Formula; Space group; Method; Density of states within about 0.4 eV of the Fermi level [states/eV per atom]
Sc3Pd2Ge4; C2/m; r²SCAN-L; 0.401